AgPSe (Pnma), +1.6% biaxial strain in the (001) plane, other dimensions held by r²SCAN => density of states within about 0.4 eV of the Fermi level 0.125 states/eV per atom, energy relative to the unstrained cell 3.849 meV/atom, mean in-plane stress, positive in tension 1.694 GPa
MnN (manganese nitride) (I4/mmm), biaxially strained by +2% in the (001) plane, cell otherwise fixed by TM => density of states within about 0.4 eV of the Fermi level 0.374 states/eV per atom, largest spin moment on one atom 3.333 μB, energy relative to the unstrained cell 8.131 meV/atom, mean in-plane stress, positive in tension 7.759 GPa; vs expt.: unstrained MnN (θ, tetragonally distorted rocksalt, I4/mmm): ordered moment = 3.3 μB (for Mn, 298 K, neutron powder diffraction)
intermetallic Fe2CoMn3 (P2/m), at p = 12 GPa by GGA-PBEsol => density of states within about 0.4 eV of the Fermi level 1.238 states/eV per atom, largest spin moment on one atom 0.979 μB
intermetallic IrCo2 (P-3m1), under biaxial strain of +1.6% in the (0001) plane by r2SCAN+rVV10 => density of states within about 0.4 eV of the Fermi level 1.141 states/eV per atom, largest spin moment on one atom 1.938 μB
SrIrRhO6 (strontium iridium rhodium oxide) (P-31m) by GGA-PBEsol => density of states within about 0.4 eV of the Fermi level 0.730 states/eV per atom, spin polarisation near the Fermi level 3.57 %, largest spin moment on one atom 0.292 μB
Ru6Al4CuNi (P3m1) by GGA-PBEsol => density of states within about 0.4 eV of the Fermi level 0.713 states/eV per atom
Mg6Co4ZnCdSi4 (Cm), on the lattice of Mg6Ir4ZnCdSi4 by SG4 => density of states within about 0.4 eV of the Fermi level 0.497 states/eV per atom
VPt3Se6Te2 (P3m1), +1% [11-20] uniaxial strain by r2SCAN+D3(BJ) (remark: doubtful: the cells may differ in a second way, such as a distortion that only some of them made, so their differences needn't come from the stated change) => density of states within about 0.4 eV of the Fermi level 0.345 states/eV per atom